PBE0 gives Sn4S6SeTe (R3m) a theoretical widest gap near the Fermi level of 1.643 eV and a theoretical gap between filled and empty levels of 1.643 eV.
evGW0@r2SCAN gives O-site S in cubic double perovskite strontium aluminum niobate (1 in every 24 substituted) a theoretical widest gap near the Fermi level of 4.441 eV and a theoretical gap between filled and empty levels of 4.441 eV.